DFT results

perovskite GdScO3
functional: DFT (PBEsol)
longest Gd bond length in the first coordination shell: 2.853 Å

GdCoNi4 (Cmmm), +1.5% uniaxial strain along [100]
functional: DFT (PBEsol)
longest Gd bond length in the first coordination shell: 3.152 Å
mean strain normal to the load axis: -0.408 %